Computed values

Q: What does band alignment in G0W0 (on r2SCAN's bands) give for the (110) facet of orthorhombic MgGaAlO4 in Imma (against: water)?
A: The height of the G0W0 conduction band minimum above the proton reduction level at pH 7 is 2.20 eV, the E(O2/H2O) − E_VBM (G0W0, pH 7) is 3.14 eV and the lesser of the hydrogen and oxygen evolution margins in neutral water from single-shot GW is 2.20 eV.